Calculated properties

Calculations on the band of the C-C stretch of CH3 bonded to C (the lower in wavenumber of 2 such; 2 modes per cell) at the reacting site after the step O-H* + SiMe3(NEt2) → O-SiMe2(NEt2)* + CH4 on amorphous SiO<sub>2</sub> with a surface OH density of 4.1 nm⁻² (1.5 nm² cell) with GGA-PBEsol (remark: one small patch, and a learned potential made the glass; the product may have lower forms) yield a mean length of the stretching bonds of 1.520 Å.

With rev-vdW-DF2, we obtain for the band of the Si-N stretch of NH2 bonded to Si (2 modes per cell) at the reacting site after the step N-H* + Si(nPr)Cl3 → N-Si(nPr)Cl2* + HCl on β-Si<sub>3</sub>N<sub>4</sub>(0001) with 6.0 NH<sub>2</sub>/nm² and 6.0 NH/nm² (1.5 nm² cell) (remark: the product may have lower forms) a mean length of the stretching bonds of 1.734 Å.

With r²SCAN+rVV10, we obtain for the band of the Si-B stretch of BH bonded to B and Si (mixed with the motion of the slab's own bonds; one mode per cell) at the reacting site after the step Si-H* + B2H6 → Si-B2H5* + H2 on H-saturated Si(100)-2×1 (two H per dimer, one on each Si) (1.2 nm² cell) (remark: the product may have lower forms) a mean length of the stretching bonds of 2.015 Å, a Cartesian force constant between the bond's two atoms (along the bond) of 10.5 eV/Å² and a share of the named motion in the band of 52 %.

With GGA-PBEsol, we obtain for the band of the O-H stretch of OH bonded to two Hf and Mo (one mode per cell) at the reacting site after the step O-H* + MoO2Cl2 → O-MoO2Cl* + HCl on hydroxylated (001) face of monoclinic-phase HfO<sub>2</sub> with bridge-bonded OH at an areal density of 7.6 nm⁻² (1.1 nm² cell) (remark: the product may have lower forms) a mean length of the stretching bonds of 0.977 Å.

With rev-vdW-DF2, we obtain for the band of the antisymmetric Hf-O stretch of O bonded to two Al and Hf (mixed with the Al-O stretch of O bonded to two Al and Hf; one mode per cell) at the reacting site after the step O-H* + O-Hf(OH)3* → (O)2Hf(OH)2* + H2O (earlier: HfCl4 binds at O-H and loses Cl as HCl, then H2O replaces the grafted group's Cl with OH, releasing HCl (three times)) on hydroxyl-covered (0001) face of alpha-Al<sub>2</sub>O<sub>3</sub> with 15.3 bridged OH groups/nm² (1.4 nm² cell) (remark: the product may have lower forms) a mean length of the stretching bonds of 1.977 Å.

Calculations on the band of the C-C stretch of CH bonded to two C and Ru (mixed with the skeletal bend at Ru bonded to two C and 9 Ru; bend of CH bonded to two C and Ru; the 3rd highest in wavenumber of 4 such; one mode per cell) at the reacting site after the step C5H5* → C5H4* + H* (earlier: Cp is adsorbed alone) on clean Ru(0001) surface (1.0 nm² cell) with rev-vdW-DF2 (remark: the product may have lower forms) yield a mean length of the stretching bonds of 1.467 Å.